DFT results

crystal; space group; case; method; remark; magnetization M [Bohr magnetons per atom]
double perovskite La₂NiTiO₆(010) slab; -; 11.1 Å film; HSE06 hybrid DFT; -; 0.20
cubic TiRuFeGe(110) slab; F-43m; 4.2 Å film; TASK; doubtful; 0.39
trigonal Fe₂Co; P-3m1; -; HSE06 hybrid DFT; -; 2.59
tetragonal Pd₃MnS₄; P4₂/m; -; r2SCAN meta-GGA; -; 0.56